Task: estimate the PBEsol result for Be₄Si₄SbNAs₆ (P1).
Answer: excess enthalpy over a mechanical mixture of C2 Be₂Si₂NAs₃ and C2 Be₂Si₂SbAs₃ 70.47 meV/atom